Computed values

We ran HSE on CaLaCuMnO6 (Pc) and found that its calculated Eg^dir is 1.91 eV.